DFT results

## tetragonal Mg<sub>3</sub>W<sub>4</sub>Mo<sub>4</sub>B<sub>8</sub> (I-4m2, no. 119)
r2SCAN+rVV10 results
E<sub>form</sub>: -0.36 eV per atom